compound & space group & system & functional & remark & vertical emission energy for radiative hole capture by the 0 state [eV] \\
\hline
Al$_{3}$InP$_{4}$ & #215 & substitutional carbon impurity at the indium site, alloy with ordered site occupancies & r2SCAN with HSE06 band edges & a charge may not be stable; such peaks were too low in GaN; this method missed its lab check on levels & 0.90 \\